Calculated properties

Ir(111) with adsorbed CH2CNC was studied in rev-vdW-DF2, where its minimum adsorbate–surface C–Ir distance equals 1.98 Å, its minimum adsorbate–surface N–Ir distance equals 2.21 Å, its maximum C-N bond length within the adsorbate equals 1.41 Å, its carbon–carbon bond length in the adsorbate equals 1.47 Å and its maximum C-H bond length within the adsorbate equals 1.10 Å.